* a-Ga2O3, Ga atom (with a share of the trapped electrons; neighbours O at 1.87, 1.88 and 1.91 Å; nearest metal Ga at 2.40 Å; 3.31 Å from the defect) at interstitial H (charge -1; as a hydroxyl; nearest metals Ga at 2.3 Å, Ga at 2.3 Å, Ga at 2.4 Å, Ga at 2.5 Å and Ga at 2.9 Å): HSE06 on r2SCAN geometries (remark: such values missed their lab check; a learned potential made the glass; metals trap two of the electrons; includes a lasting rearrangement of the glass) ⁷¹Ga C_Q -25.2 MHz, electric field gradient asymmetry parameter 0.35
* wurtzite GaN (P63mc), Cd on Ga's site next to Cd on Ga's site, net spin 1 μB at charge -1 and 0 μB at charge -2: HSE06 (remark: the pair isn't bound at some charges) charge-state transition level (-/2-) referenced to the VBM 1.32 eV, charge-state transition level (-/2-) under the CBM 1.89 eV
* Cu (Fm-3m), atomic iodine adsorbed on the (111) surface, unreconstructed, with the B step (close-packed, with a triangular microfacet), on the vicinal (332) surface with terraces 11.7 Å wide, one I per 7.6 Å of step, with I at the step, in an fcc hollow, bonded to 2 Cu of the step's edge and 1 Cu of the terrace: r2SCAN+rVV10 on rescaled PBEsol geometries (remark: not checked against measurements) relative energy ΔE with respect to the most favorable terrace site -0.21 eV
* N2H4 adsorbed on Mo(110) with a precoverage of 1.8 CH2CHCHCH2 nm⁻², 1.12 nm² cell: r2SCAN+rVV10//rev-vdW-DF2 (remark: the same calculation in rev-vdW-DF2 missed its lab check on clean surfaces; the layer has a lower arrangement that the search missed) adsorption energy E_ads (negative = bound) -1.50 eV, E_ads − E_ads(clean surface), positive if weaker 0.38 eV
* the reaction RuCp2(g) + CH3CH2OH(g) → Ru(s) + 2 CpH(g) + CH3CHO(g): rev-vdW-DF2 (remark: this method missed its lab check, putting depositions too far uphill) ΔG_rxn (200 °C, each gas at 1 bar) -0.16 eV
* an extra Ca atom in amorphous TiO2, charge +2, mean over cells: PBEsol on r2SCAN geometries (remark: not checked against measurements; a learned potential made the glass; a lower path may be missing) migration energy barrier to a distance of 10 Å, referenced to the lowest site 2.61 eV
* aqueous reaction with reactants Si(NH2)3(NHSiF3) and H2O and products Si(NH2)4 and SiF3(OH), undissociated molecules at 1 mol/L in pure water, no explicit solvent: r2SCAN-D4/SMD//B3LYP-D4 (remark: checked against only a few measurements) Gibbs free energy of reaction at 25 °C -21.6 kJ mol⁻¹
* reaction Sc(Me-amd)Cp2* → Sc(Me-amd)(Cp)* + (Cp)* on Sc/Si-terminated ScSi(010) (axes c < a < b), Me-amd: N,N'-dimethylacetamidinate: harmonic transition-state theory on r2SCAN+rVV10//rev-vdW-DF2 (remark: the same calculation in rev-vdW-DF2 missed its lab check on barriers; an adsorbate's ring lies on the surface, and has nearly left its metal) log10 k_fwd (s⁻¹) at 200 °C 12.5, log10 k_fwd (s⁻¹) at 300 °C 12.6, log10 k_fwd (s⁻¹) at 400 °C 12.7
* monolayer SnSe2 on a polar monolayer of CuBiP2Se6, √3×√3 on 1×1 cells, rotated by 30°, the polar layer strained to fit, as the polar layer's dipole switches from away from SnSe2 to toward it: optB86b-vdW (remark: not checked against measurements; sensitive to the choice of valence shells) energy difference per unit area (final minus initial) -0.39 meV/Å²
* amorphous ternary oxide containing indium and zinc in a mole ratio of 2 to 1, O atom (neighbours Zn at 2.07 Å (which has 4 O), Zn at 2.07 Å (4 O), In at 2.10 Å (5 O), In at 2.11 Å (6 O)), defect-free, quenched sample 2, 1 eV broadening, energy scale calibrated to ZnO's measured peak: LAK with a full core hole on r2SCAN geometries (remark: not checked against measurements; a learned potential made the glass) X-ray absorption cross-section σ at O K-edge peak 1 of 5 0.74 Mb, O K-edge XAS peak cross-section (peak 2 of 5) 0.67 Mb, O K-edge XANES intensity at the top of peak 3 of 5 (as a cross section) 0.69 Mb, photoabsorption cross-section σ at O K-edge peak 4 of 5 0.70 Mb, photoabsorption cross-section σ at O K-edge peak 5 of 5 0.47 Mb
* wurtzite BeO, rhodium-for-beryllium substitution: DD-RSH-CAM (remark: a further charge may be stable) q_min (lowest stable charge state) -3 e
* reaction Co(tmeda)Cl2* → Co(tmeda)Cl* + Cl* on Co/Si-terminated CoSi(100) precovered with 5.1 CH3 per nm², 1.56 nm² cell, tmeda: tetramethylethylenediamine: harmonic transition-state theory on optB88-vdW//rev-vdW-DF2 (remark: the same calculation in rev-vdW-DF2 missed its lab check on clean surfaces' barriers; the barrier may be too high, as the path starts above the reactants' lowest state; may be too fast, as any rise to the separated fragments isn't counted) log10 k_fwd (s⁻¹) at 200 °C 3.2, log10 k_fwd (s⁻¹) at 300 °C 4.7, log10 k_fwd (s⁻¹) at 400 °C 5.8, log10 γ (reaction probability per gas-phase collision with the surface, no blocking by the layer, 300 °C) 0.0
* slab of GaN with SiO2-covered polar faces, O atom (bonded to 3 Ga at 1.96 to 2.03 Å; 0.1 Å from the defect's centre; 1.3 Å into the GaN from the interface at the Ga face (0001) of GaN) at an N vacancy (charge +1; 1.3 Å into the GaN from the interface at the Ga face (0001) of GaN) in a stack: r2SCAN ΔSCF on HSE06 geometries (remark: atoms' shifts narrowly missed their lab check; one small model of the interface; atoms move off their sites) O 1s BE shift vs. the same atom without the defect 1.72 eV
* α-Al2O3 (R-3c), vanadium (V, which isn't a vacancy) on Al's site, charge +1, spin 1/2, about C1 symmetry, nucleus: Al with 6 O at 1.83 to 2.00 Å, 2.83 Å from the atom with the most spin: DD-PBE0 on HSE06 geometries integrated spin magnetization in the atom's Voronoi volume 0.002 electrons
* Al(CH3)F on Pt(111): rev-vdW-DF2 (remark: a bond is so stretched that an adsorbate may be little more than its pieces; some starts fell apart, so it may be short-lived) shortest Al–Pt bond length between adsorbate and surface 2.39 Å, shortest C–Pt bond length between adsorbate and surface 2.11 Å, C–H bond length in the adsorbate 1.10 Å, Al–F bond length in the adsorbate 1.65 Å
* TaC (tantalum carbide) (Fm-3m), V_C–Ar complex, Ar next to 6 Ta and 12 C: r2SCAN+rVV10 on rescaled r2SCAN geometries (remark: not checked against measurements; the small cell strains the interstitial, raising its energy) ZPE-uncorrected E_bind(Ar_i–vacancy) with attraction taken as positive 5.06 eV, Ar–vacancy binding energy (relative to interstitial Ar, positive for attraction, with r2SCAN ZPE correction) 5.07 eV
* gaseous Ru(N2), name: (dinitrogen)ruthenium: G0W0@ωB97X-D3(BJ)//ωB97X-D3(BJ) (remark: not checked against measurements) ionisation energy of occupied level 7, counted from the highest, degenerate levels grouped 14.6 eV, ionisation energy of occupied level 8, counted from the highest, degenerate levels grouped 15.2 eV, ionisation energy of occupied level 9, counted from the highest, degenerate levels grouped 18.9 eV, ionisation energy of occupied level 10, counted from the highest, degenerate levels grouped 33.1 eV
* an extra Rh atom in amorphous TiSi2O6, charge -1, Fermi level at mid-gap, mean over cells' lowest sites: r2SCAN+rVV10 on r2SCAN geometries (remark: not checked against measurements; a learned potential made the glass) solution energy with bulk rhodium as the reference state 3.92 eV, solution energy relative to an isolated Rh atom -1.86 eV
* 4H-SiC, complex of a fluorine-for-carbon substitution and a vanadium-for-silicon substitution, 4H polytype, charge +3, spin 1/2, on the quasi-cubic site of C and the quasi-cubic site of Si, about C1 symmetry, nucleus: C with 3 Si at 1.86 to 1.92 Å and 1 V at 1.89 Å, 1.89 Å from the atom with the most spin: DD-PBE0 on HSE06 geometries A_iso(¹³C) -14.6 MHz, dipolar ¹³C hyperfine coupling constant T (A∥ = a_iso + 2T) -1.30 MHz, integrated spin magnetization in the atom's Voronoi volume -0.032 electrons
* Au (Fm-3m), hafnium diffusion via vacancies, on Au's site, paired with a vacancy of Au: r²SCAN net Bader charge of the Hf atom in the transition state 2.00 e, μ(Hf) at the transition state 0 μB, relaxation volume at the saddle point -1.3 Å³, shortest Hf-Au interatomic distance at the saddle point 2.71 Å
* amorphous multicomponent oxide with In, Ga and Zn cations in a mole ratio of 1:2:1, O atom (bonded to 2 In and 1 Zn; 3.11 Å from the defect) at an O vacancy (charge 0; the missing O was bonded to 2 In, 1 Ga and 1 Zn; nearest metals Zn at 1.7 Å, In at 2.1 Å, In at 2.1 Å, Ga at 2.5 Å and In at 3.3 Å): r²SCAN (remark: not checked against measurements; a learned potential made the glass; with the core hole its sign may differ) O 1s binding energy shift without final-state effects, relative to the O average in the defect-free film -0.71 eV, initial-state ΔBE(O 1s) vs. the same atom without the defect -0.07 eV
* Pca2₁ ZrO2 with 6.25% Ga on cation sites, compensated by vacancies on 1.56% of O sites, (111) film at -1% biaxial strain, one quasi-random Zr30Ga2O63 cell, uniform polarization reversal with oxygen crossing the cation planes, through Pbcm: PBEsol (remark: the same calculation in r2SCAN+rVV10 missed its lab check; the polar phase is strongly distorted; real films switch at far lower fields) intrinsic coercive field from max. dE/dP along the path, forward switching 14.7 MV/cm, E_c (intrinsic, max. path slope, backward) 12.9 MV/cm
* monoclinic HfO2, complex of a nitrogen-for-oxygen substitution and copper at an interstitial site, charge +1, spin 1/2, on the O site with 3 Hf at a mean 2.08 Å, about C1 symmetry, nucleus: Hf with 6 O at 2.03 to 2.31 Å and 1 N at 2.09 Å, 3.19 Å from the atom with the most spin: HSE06 integrated spin magnetization in the atom's Voronoi volume 0.005 electrons, d-orbital spin population in the atom's PAW sphere 0.004 electrons
* near-interface Ga dangling bond (three N neighbours) with an extra F, Al2SiO5 on GaN(0001), 0.8 Å into the GaN from interface 1, the Ga face, (0001), of GaN against Al2SiO5: r²SCAN (remark: one site in one model; the site was built around H, so may be tight; a lower structure may be missing; the passivant also bonds to other atoms; not checked against measurements) F passivation (binding) energy vs. interstitial F at 5.1 Å depth in GaN, E_F − E_VBM = 0 in GaN, positive if bound 3.60 eV